Calculated properties

Q: What does r²SCAN with HSE06 band edges give for a sulfur-on-gallium antisite defect (S_{Ga}) in chalcopyrite AgGaS2 [I-42d, no. 122] (at the allowed chemical potentials that minimize its formation energy)?
A: The defect formation energy at the valence band maximum (q = +2) is 2.14 eV, the defect formation energy at the valence band maximum (q = +1) is 1.76 eV, the defect formation energy at the valence band maximum (q = 0) is 2.33 eV and the defect formation energy at the valence band maximum (q = -1) is 3.45 eV.

Task: estimate the r²SCAN with HSE06 band edges result for substitutional fluorine on the oxygen site (F_{O}) in BaGeO3 [P2_12_12_1, no. 19] (4a position (0.24, 0.1, 0.59), optimal growth conditions for forming this defect).
Answer: defect formation energy at the valence band maximum (q = +1) -2.27 eV, defect formation energy at the valence band maximum (q = 0) 1.79 eV and defect formation energy at the valence band maximum (q = -1) 5.06 eV

Task: estimate the r²SCAN with HSE06 band edges result for substitutional lanthanum on the strontium site (La_{Sr}) in Sr2Bi2O2Se3 [C2/m, no. 12] (at the allowed chemical potentials that minimize its formation energy).
Answer: defect formation energy at the valence band maximum (q = +1) -0.61 eV, defect formation energy at the valence band maximum (q = 0) 1.06 eV and defect formation energy at the valence band maximum (q = -1) 2.44 eV

Q: What does r²SCAN with HSE06 band edges give for a vacancy on the selenium sublattice (V_{Se}) in defect chalcopyrite ZnAl2Se4 (at the allowed chemical potentials that minimize its formation energy)?
A: The defect formation energy at the valence band maximum (q = +2) is -0.74 eV, the defect formation energy at the valence band maximum (q = +1) is 0.82 eV and the defect formation energy at the valence band maximum (q = 0) is 1.80 eV.

Q: What does r²SCAN with HSE06 band edges give for N vacancy in La3ONS2 [C2/m] (in the growth that favours it most) (remark: further charges may be stable)?
A: The defect formation energy at the valence band maximum (q = +3) is -4.82 eV and the defect formation energy at the valence band maximum (q = +2) is -3.43 eV.

Task: estimate the r²SCAN with HSE06 band edges result for a vacancy on the oxygen sublattice (V_{O}) in monoclinic ZnSiO3 pyroxene (8f (0.12, 0.09, 0.64), growth conditions giving the lowest defect formation energy) (remark: further charges may be stable; From another starting structure this defect rearranged the whole cell, so a lower form exists, its energies are upper limits, and its levels may be wrong).
Answer: defect formation energy at the valence band maximum (q = +2) -4.35 eV, defect formation energy at the valence band maximum (q = +1) -0.53 eV and defect formation energy at the valence band maximum (q = 0) 1.92 eV

Q: What does r²SCAN with HSE06 band edges give for a fluorine-on-sulfur antisite defect (F_{S}) in TbSF [P4/nmm, no. 129] (at the allowed chemical potentials that minimize its formation energy)?
A: The defect formation energy at the valence band maximum (q = +1) is -1.62 eV and the defect formation energy at the valence band maximum (q = 0) is 0.53 eV.

Task: estimate the r²SCAN+rVV10 with HSE06 band edges result for an arsenic-on-silver antisite defect (As_{Ag}) in K2AgAs3Se6 [P2_1/c, no. 14] (at the allowed chemical potentials that minimize its formation energy) (remark: further charges may be stable).
Answer: defect formation energy at the valence band maximum (q = +2) -0.21 eV, defect formation energy at the valence band maximum (q = +1) 0.48 eV and defect formation energy at the valence band maximum (q = 0) 1.11 eV

Task: estimate the r²SCAN with HSE06 band edges result for a vacancy on the oxygen sublattice (V_{O}) in BaTi4O9 [Pmmn, no. 59] (Wyckoff position 4e (0.25, 0.6, 0.94), at the chemical potential limit most favorable to the defect) (remark: further charges may be stable).
Answer: defect formation energy at the valence band maximum (q = +2) -5.73 eV and defect formation energy at the valence band maximum (q = +1) -2.08 eV

Q: What does r²SCAN with HSE06 band edges give for substitutional sodium on the silicon site (Na_{Si}) in sinoite (Si2ON2) (at the allowed chemical potentials that minimize its formation energy)?
A: The defect formation energy at the valence band maximum (q = -2) is 13.57 eV and the defect formation energy at the valence band maximum (q = -3) is 17.12 eV.

Task: estimate the r²SCAN with HSE06 band edges result for interstitial H in AgScS2 [P-3m1] (in the growth that favours it most).
Answer: defect formation energy at the valence band maximum (q = +1) 0.67 eV and defect formation energy at the valence band maximum (q = -1) 3.38 eV

Q: What does r²SCAN with HSE06 band edges give for substitutional praseodymium on the yttrium site (Pr_{Y}) in Y3Cu3Sb4 [I-43d, no. 220] (at the allowed chemical potentials that minimize its formation energy)?
A: The defect formation energy at the valence band maximum (q = 0) is 0.22 eV.